Compound & Case & Theory & Remark & Result \\
\hline
a free-standing (011) film of 8 cation layers cut from monoclinic (P21/c) ZrO2 & 1×2 cell, bare & r²SCAN+rVV10 & not checked against measurements & spacing between cation layers 1 and 2 (counted from the surface, mean of both faces) 1.287 Å; spacing between cation layers 2 and 3 (counted from the surface, mean of both faces) 2.274 Å; spacing between cation layers 3 and 4 (counted from the surface, mean of both faces) 1.498 Å; spacing between cation layers 4 and 5 (counted from the surface, mean of both faces) 2.185 Å \\
amorphous SiO2 film surface with an areal OH density of 4.1/nm² & reaction O-H* + Hf(OiPr)4 → O-Hf(OiPr)3* + iPrOH (Hf(OiPr)4 = tetraisopropoxohafnium) at a full inhibitor layer of bis(dimethylamino)dimethylsilane (bound by SiMe2(NMe2)2 + H* → SiC4H12N* + C2H7N; 2.1 per nm²), less one molecule per cell,, in-plane cell area 1.45 nm² & HSE06-D3(BJ)//r²SCAN+rVV10 & not checked against measurements; an unconfirmed saddle; crowded by its periodic images; one patch of a glass that a learned potential made; the reference layer relaxed to a lower form; the slab has a lower form & activation barrier (from the adsorbed state) 0.30 eV \\
c-boron phosphide & F substituting for P (F_P), charge q = 0, with off-site relaxation of F & HSE06 (partly with r²SCAN force constants) + T-matrix and Boltzmann transport & the same calculation in r2SCAN missed its lab check; from a small supercell, whose images affect the defect strongly & lattice thermal conductivity at 300 K (1e17 defects/cm³) 529 W/(m K); lattice thermal conductivity at 300 K (1e18 defects/cm³) 492 W/(m K); lattice thermal conductivity at 300 K (1e19 defects/cm³) 347 W/(m K); lattice thermal conductivity at 300 K (1e20 defects/cm³) 142 W/(m K); lattice thermal conductivity at 300 K (1e21 defects/cm³) 47.7 W/(m K) \\
non-crystalline In–Ga–Zn oxide with [In]:[Ga]:[Zn] = 2:2:1 & mean spectrum of 32 random O atoms, pristine structure, 1 eV smearing, energy scale set by matching the ZnO peak to experiment & r²SCAN with a full core hole & such values missed their lab check; a learned potential made the glass & onset of the O K-edge absorption (where the cross-section reaches 0.25 Mb) 531.78 eV; centroid of the O K-edge absorption (over 528 to 548 eV) 538.44 eV; peak energy of the O K-edge absorption (the only peak) 533.9 eV \\
pristine am-InGaZnO4 surface & O atom (bonded to O, In and Zn of the surface) of adsorbed atomic O, areal coverage of 0.86 per square nanometer & r²SCAN ΔSCF on r²SCAN+rVV10 geometries & not checked against measurements; one small patch, and a learned potential made the glass; a bond of the surface opens; less sure, as electrons probably drifted into a level that the hole pulls down & core-level O 1s binding-energy shift (relative to O bonded to 2 H in gaseous H2O) -1.85 eV; final-state (screening) part of the O 1s shift (relative to O bonded to 2 H in gaseous H2O) -4.27 eV \\
TiN(111), with a full layer of O in the places of the next N, and H on one O in three, carrying the product of Mo(CO)6 → Mo(CO)5* + CO & reaction Mo(CO)5* + H2 → Mo(CO)4(H2)* + CO, 0.93 nm² cell, gas at 10 Pa & transition-state theory on r²SCAN+rVV10 & not checked against measurements; the ligand could probably leave far faster unaided; the precursor's own reaction is doubtful; the saddle may be that of another motion & log10 of the prefactor of the reaction from the adsorbed state in s⁻¹ (250 °C) 14.2; log10 of the rate constant of the reaction from the adsorbed state in s⁻¹ (250 °C) 2.8 \\
gas-phase dissociative ionization e⁻ + GaBr3(py) → GaBr2(py) + Br⁺ + 2 e⁻ & py: pyridine & PBE0-D3(BJ)//ωB97X-D3(BJ) & not checked against measurements & thermochemical threshold energy at 0 K 15.55 eV \\
F-43m SiGe containing 2.2×10²⁰ cm⁻³ of Sn_Si defects (0.926% of Si sites) & ordered alloy, periodic dopants in charge state q = 0, undoped lattice parameters from r2SCAN & DFT (r2SCAN) & not checked against measurements & mean linear lattice strain if the cell were freed 0.089 %; linear lattice strain per dopant density 4.09 Å³; calculated change in the band gap from the dopants' lattice strain alone 0.004 eV \\